| compound | symmetry | system | functional | remark | result |
|---|---|---|---|---|---|
| dried amorphous SiO2, with strained, exposed Si and 1.4 free OH per nm² | - | reaction BCl3 → BCl2* + Cl* (opening one of the surface's Si-O bonds), 1.45 nm² cell | optB88-vdW//r2SCAN+rVV10 | not checked against measurements; one patch of a glass that a learned potential made; the slab has a lower form | adsorbed-product state energy with respect to the isolated reactants -1.84 eV |
| 4H-silicon carbide | P63mc | complex formed by fluorine substituting for carbon and the carbon vacancy (F(C)–V(C)), 4H polytype, charge 0, spin 1/2, on the quasi-cubic site of C and the quasi-cubic site of C, about C1 symmetry, nucleus: Si with 4 C at 1.88 to 1.92 Å, 3.11 Å from the atom with the most spin | PBEsol on HSE06 geometries | - | N↑ − N↓ in the atom's Voronoi cell 0.015 electrons |
| HfF7³⁻ ion in water solution | - | capped trigonal prismatic, singlet | ωB97M-V/SMD//B3LYP-D4 with no outer waters | - | IAO charge on Hf 1.84 e; average net charge per F ligand from IAO population analysis -0.69 e |
| dissociation step *CH3NH2 → *CH3 + *NH2 on the (100) facet of HfN terminated by both Hf and N | - | - | rev-vdW-DF2 | not checked against measurements; the program warned about an electronic state | ΔE_rxn (species adsorbed separately) -0.98 eV |
| Al3O3N (amorphous) | - | reaction Al-N + H2O → Al-OH + H-N of one molecule with one Al-N bond, at one 1.78 Å bond picked as typical, with the attacked Al bonded to 2 O and 2 N, and the leaving N to 4 Al at angles of 94°, 110° and 116° to the bond | PBE0-D3(BJ) on r2SCAN+rVV10 geometries | not checked against measurements; a learned potential made the glass; other bonds change too; the search is unsure in glasses with a metal | encounter complex energy relative to the infinitely separated molecule and glass 0.34 eV |
| reaction Ni(iPr-dad)2(g) + AlI3(g) → NiAl(s) + 6 C2H2(g) + 4 HCN(g) + 13/2 H2(g) + 3 HI(g) | - | iPr-dad: 1,4-diisopropyl-1,4-diazabutadiene | ωB97M-V with measured sublimation enthalpies and rev-vdW-DF2's formation energy of the solid | this method missed its lab check | ΔHr at 298 K 21.87 eV |
| oxygen vacancy in amorphous In–Ga–Zn–O (In:Ga:Zn = 1:3:2) | - | - | r²SCAN | a learned potential made the glass; not checked against measurements; the RPA puts such levels lower in energy | σ[ε(+2/0)] over samples, each charge at its lowest-energy site 0.18 eV |
| single Sb-for-Si substitution in the terminating Co/Si plane of CoSi(100) | - | - | r2SCAN+rVV10 on rescaled rev-vdW-DF2 geometries | the same calculation in rev-vdW-DF2 missed its lab check on pure metals; the slab may have a lower magnetic state; the clean slab may be magnetic | substitution energy of Sb for Si (Sb referenced to gas-phase SbH3 minus 3/2 H2, Si to solid Si) -1.45 eV |
| gas-phase dissociation Si(OEt) → Si + OEt | - | - | B2GP-PLYP-D3(BJ)//ωB97X-D3(BJ) | not checked against measurements; a structure keeps a stray imaginary mode | 0 K bond dissociation energy 4.55 eV |
| CRe2 | P63/mmc | r2SCAN structure | LAK | - | specific Sharvin conductance, (0001) plane 0.885 ×10¹⁵ S/m²; specific Sharvin conductance, (10-10) plane 0.497 ×10¹⁵ S/m²; specific Sharvin conductance, (11-20) plane 0.494 ×10¹⁵ S/m²; specific Sharvin conductance, (10-11) plane 0.556 ×10¹⁵ S/m² |
| cubic SrTiO3 | Pm-3m | Cr on Sr's site | r²SCAN | - | local magnetic moment on the Cr atom in charge state 0, within its PAW sphere 3.27 μ_B |
| amorphous InGaZnO4 | - | O atom (bonded to 1 In, 1 Ga and 2 Zn; 3.35 Å from the defect) at an O vacancy (charge +2; the missing O was bonded to 1 Ga and 2 Zn; nearest metals Zn at 2.2 Å, Ga at 2.5 Å, Zn at 2.8 Å, Ga at 3.1 Å and Ga at 3.5 Å) | r²SCAN | not checked against measurements; a learned potential made the glass; without the cell's charged background, about 0.2 eV higher per unit of positive charge; with the core hole its sign may differ | O 1s binding energy shift in the initial-state approximation, relative to the O mean in the pristine film -0.14 eV; defect-induced initial-state shift in the O 1s binding energy of the same atom 0.08 eV |
| monoclinic hafnia | - | complex formed by tin substituting for hafnium and tin substituting for hafnium (Sn(Hf)–Sn(Hf)), charge 0, atom: Sn with 7 O at 2.04 to 2.43 Å, part of the defect | r2SCAN ΔSCF | such values missed their lab check, which had only other elements | Sn 3d XPS chemical shift vs. Sn on the Hf site (q = 0) 0.01 eV; initial-state component of the Sn 3d XPS chemical shift, referenced to tin substituting for hafnium in the 0 charge state 0.01 eV; final-state screening term in ΔEB(Sn 3d) relative to Sn_Hf(q = 0) 0.00 eV |
| sapphire (aluminum oxide) | - | ruthenium substituting for aluminum (Ru(Al)), net spin 3 μB at charge +2 and 2 μB at charge +1 | DD-r2SCAN | - | mass-weighted lattice relaxation ΔQ between the +2 and +1 charge states 0.96 amu^½ Å; max. atomic displacement, +2/+1 0.09 Å |
| an N dangling bond (backed by two Si) near the interface of Si3N4 on Si(111) | - | 0.8 Å into the amorphous Si3N4 from interface 1 | TASK | one site in one model; the glass itself may hold the carrier; the same calculation in HSE06 missed its lab check | Fermi energy relative to the Si VBM at which charge states 0 and -1 are equally stable 0.01 eV |
| amorphous Si36O75H6 cell representing SiO2 with one OH per six silicon atoms | - | reaction Si-OH + HF → Si-F + H2O of one molecule with one Si-OH bond, at one 1.62 Å bond picked for a low transition state, with the attacked Si bonded to 4 O, and the leaving O to 1 H and 1 Si at an angle of 118° to the bond | transition-state theory on r2SCAN+rVV10 | not checked against measurements; the glass is a bond-switching model; the highest of 2 saddles; no tunnelling or back reaction | log₁₀(k0/s⁻¹) at 25 °C, with the zero-point term absorbed into the prefactor k0 13.3; log10(k/s⁻¹) at 400 °C, with the molecule already next to the bond 5.9; log₁₀ of the pseudo-first-order rate constant per bond in s⁻¹, in equilibrium with gas at 1 bar and 400 °C 2.5; log₁₀(k0/s⁻¹) at 400 °C, with the zero-point term absorbed into the prefactor k0 12.8; log10(k/s⁻¹) at 900 °C, with the molecule already next to the bond 8.7; log₁₀ of the pseudo-first-order rate constant per bond in s⁻¹, in equilibrium with gas at 1 bar and 900 °C 3.5 |
| cubic diamond (carbon) | - | ruthenium substitutional (Ru(C)), in its lowest form at each charge | r²SCAN | - | defect relaxation volume for q = 0 12.4 Å³; biaxial strain coefficient of the formation energy, (001) plane, tensile strain positive, charge state q = 0 -623 meV/%; strain derivative of the defect formation energy under uniaxial tension along [110], charge state 0 -307 meV/% |
| aqueous cleavage of the Si-C bond of Si(OH)3-CH2Cl (a cluster model of a low-k film, as made or after a plasma) by HF | - | 3 further explicit waters, etchant at 1 mol/L, associative path | r2SCAN-D4/SMD//B3LYP-D4 | this method missed its lab check | Gibbs free energy barrier at 25 °C (largest rise from the reactants or any preceding minimum) 133.4 kJ mol⁻¹; common logarithm of the transition-state theory (TST) rate per bond per second in 1 molar etchant at 25 °C -10.6 |
| transition state of the gas-phase reaction Hf(CH3O)3Cp + cyclo[NHSiH2NHSiH2] → Hf(NHSiH2NHSiH2(cyclo[CHCHCHCHCH]))(CH3O)3 | - | singlet path; second reactant: a molecular model of a silazane ring of two Si; surface modeled: silicon nitride | ωB97X-D3(BJ) | another of the model's groups binds in the highest saddle, which may lie too low | C-Si MBO (additional reactant–reactant bond) 0.36; sum of Hirshfeld atomic charges Σq over the fragment from reactant 1 0.00 e |
| Tc + Tc system (two neutral atoms in free space) | - | lowest electronic state found, head-on collision, by centre-of-mass energy | scalar-relativistic Hartree-Fock | not checked against measurements | distance of closest approach at 10 eV 1.622 Å; distance of closest approach at 30 eV 1.364 Å; distance of closest approach at 100 eV 1.121 Å; distance of closest approach at 300 eV 0.906 Å; distance of closest approach at 1000 eV 0.680 Å; distance of closest approach at 3000 eV 0.4817 Å |
| molybdenum | Im-3m | free-standing 1.1 nm thick (100) film, 7 atomic layers | RPBE on rescaled r2SCAN geometries | functionals differ widely on its moments | max. site magnetic moment 0.00 μ_B |
| an As vacancy near the interface of Al2O3 on cation-terminated In0.5Ga0.5As(001) | - | 4.8 Å into the In0.5Ga0.5As from interface 2, the lower cation-terminated (001) face of In0.5Ga0.5As against Al2O3, at a site bonded to 2 Ga + 2 In, Fermi level at the VBM of In0.5Ga0.5As, against grey As | HSE | one site in one model; the defect moves or rebonds away from this site; not converged with the cell's size; not checked against measurements | formation energy (q = -3) 5.73 eV |
| diamond cubic Si | Fd-3m | Zn on Si's site, charge -2 | r²SCAN | such values missed their lab check; one k-point can split like atoms by about 0.3 eV; the frozen core may make Si's shifts 10 to 20% too large | initial-state Si 2p core-level binding-energy shift relative to the perfect crystal, averaged over 4 atoms 2.3 Å from the defect center -1.26 eV; initial-state Si 2p core-level binding-energy shift relative to the perfect crystal, averaged over 11 atoms 3.8 Å from the defect center -0.65 eV |
| Si-terminated hexagonal MoSi2(10-11) with adsorbed SiBrI3 | - | - | optB88-vdW//rev-vdW-DF2 | the same calculation in rev-vdW-DF2 missed its lab check on binding energies | harmonic Gibbs free energy of adsorption at 10 Pa and 200 °C 0.52 eV; harmonic Gibbs free energy of adsorption at 10 Pa and 300 °C 0.79 eV; harmonic Gibbs free energy of adsorption at 10 Pa and 400 °C 1.06 eV |